First-principles data

crystal; space group; system; method; remark; work function [eV]
Ti-Pd compound TiPd; P4/mmm; (110) surface plane, thickness t = 3.9 Å; DFT-HSE06; doubtful; 3.9
CrB-type yttrium monosilicide(001) surface; Cmcm; thickness t = 22.8 Å; DFT (LDA); -; 3.4